According to HISS+SOC, trigonal PtRbCsC2 (space group P3m1) has a volume per atom of 27.8 A^3/atom.
At the HSE06 level, Rh2Al3 (space group P-3m1) shows a volume per atom of 15.2 A^3/atom.
According to PBEsol, tetragonal GaZnCo2Pt2Hf2 (space group P-4m2) (uniaxial strain ε = +1.5% along [110]) has a volume per atom of 14.7 A^3/atom.
At the B1WC level, hexagonal NaK2P (space group P6_3/mmc) shows a volume per atom of 29.8 A^3/atom.